Computed values

Task: estimate the r2SCAN result for Pr(HF)(BF4)2F (space group P21/m) (remark: without LO-TO splitting).
Answer: maximum zone-center phonon frequency (no LO-TO splitting) 3288 cm^-1

Q: What does r²SCAN with spin–orbit coupling give for p-type carriers in MgP2 (space group Cmce, #64) (remark: The undoped crystal's own electrons and holes change the coefficient by 10 μV/K or more up to 10¹⁸ per cm³ at 900 K, and the second set's often at heavier doping and lower temperature too. Those values hang on the gap, and on giving electrons and holes the same relaxation time. r2SCAN usually makes a gap too narrow. HSE06 gives these bands a gap of 1.31 eV)?
A: The maximum power factor divided by relaxation time at 600 K with a Seebeck coefficient magnitude of at least 100 μV/K is 15 ×10¹⁰ W/(m K² s).

Q: What does r2SCAN give for CoAuS2 (space group P63/mmc, #194) (evaluated at temperature T = 300 K)?
A: The κL along a is 37 W m⁻¹ K⁻¹, the b-axis lattice thermal conductivity is 37 W m⁻¹ K⁻¹ and the lattice thermal conductivity along [001] is 33 W m⁻¹ K⁻¹.

Task: estimate the r2SCAN result for La4Sb3 (space group I-43d).
Answer: temperature coefficient of resistance (TCR) at 300 K 0.34 % per K, specific electrical resistance at 77 K 40 μΩ·cm, resistivity of a 8 nm nanowire along the most favorable of the three axes at 300 K 220 μΩ·cm, current-weighted electron mean free path at 300 K 1.5 nm, τ_Drude (300 K) 6.0 fs and κel at 300 K from the Wiedemann–Franz relation 3.9 W m⁻¹ K⁻¹